First-principles data

| crystal | space group | functional | mean atomic volume [Å³/atom] |
|---|---|---|---|
| Li8Mn3Si4O15 | Cm | r²SCAN+U | 10.6 |
| Ga27As25N2 | P1, triclinic | DFT (r2SCAN) | 21.7 |
| Sc2Ge5 | P-4m2, tetragonal | DFT (r2SCAN) | 19.1 |
| Fe7Ti4O18 | P3, trigonal | r²SCAN+U | 11.2 |
| CaAg4MgO4 | P-3m1, trigonal | DFT (r2SCAN) | 13.2 |
| Cs2ZnSn | Cmcm, orthorhombic | DFT (r2SCAN) | 44.1 |
| Ag4WTe4 | P-1 | r²SCAN+rVV10 | 24.8 |
| BeZrTe | Cmcm, orthorhombic | DFT (r2SCAN) | 21.2 |